Within N12, GdCu2In [Fm-3m] (remark: doubtful: it includes the strain energy of another functional's geometry) is found to have a formation energy per atom of -0.30 eV/atom.

Within GAM, Ti$_{3}$Nb$_{2}$Al$_{2}$ [R$\bar{3}$m] is found to have a formation energy per atom of -0.24 eV/atom.

Cs$_{4}$IrS$_{2}$O$_{2}$ [P$\bar{1}$] was studied in SevenNet-0 (machine-learned potential), where its formation energy per atom equals -0.99 eV/atom.

Cs$_{2}$SrSe$_{2}$O$_{8}$ [R$\bar{3}$m] was studied in DFT-PBEsol, where its formation energy per atom equals -1.62 eV/atom.

Cu$_{4}$Cd$_{2}$Si$_{2}$TeSe$_{7}$ [Cm] was studied in DFT (LDA) (remark: doubtful: it includes the strain energy of another functional's geometry), where its formation energy per atom equals -0.23 eV/atom.

ordered Ga$_{0.6}$Al$_{0.4}$As [C2/m] was studied in hybrid DFT (HSE06) (remark: doubtful: it includes the strain energy of another functional's geometry), where its formation energy per atom equals -0.13 eV/atom.

NiPd$_{3}$Au$_{3}$In$_{2}$ [Cm] was studied in DFT (r2SCAN), where its formation energy per atom equals -0.29 eV/atom.

Hf$_{2}$TiSi$_{2}$ [C2/m] was studied in LAK (remark: doubtful: it includes the strain energy of another functional's geometry), where its formation energy per atom equals -0.65 eV/atom.

Ag$_{3}$Cu$_{2}$ [I4/mmm] was studied in hybrid DFT (HSE06) (remark: doubtful: it includes the strain energy of another functional's geometry), where its formation energy per atom equals 0.05 eV/atom.

Within DFT-PBEsol, Au$_{6}$Sn$_{2}$Bi [C2/c] is found to have a formation energy per atom of -0.04 eV/atom.

Pt$_{3}$Cu [R$\bar{3}$m] was studied in PET-OMat-S (machine-learned potential), where its formation energy per atom equals -0.08 eV/atom.

Within vdW-DF3-opt1, Si$_{4}$CGe$_{3}$ [Cm] is found to have a formation energy per atom of 0.22 eV/atom.

Sc4Ni6SiGe [P-3m1] was studied in DFT (r2SCAN), where its formation energy per atom equals -0.71 eV/atom.

Sc$_{2}$FeSiGe [C2/m] was studied in hybrid DFT (HSE06), where its formation energy per atom equals -0.58 eV/atom.

Within DFT (r2SCAN), WAlO4 [Cmmm] is found to have a formation energy per atom of -2.66 eV/atom.

Au$_{6}$Zn$_{8}$Ga [R$\bar{3}$] was studied in r2SCAN+SOC, where its formation energy per atom equals -0.22 eV/atom.